DFT results

rubidium tetrafluoroaluminate [Pmmn], for T = 300 K
functional: DFT (r2SCAN)
cubic-to-harmonic force ratio in percent at classical thermal displacements: 17
percent of heat-carrying phonon scattering due to four-phonon processes: 17
percentage of κ_lat carried by phonon coherences: 19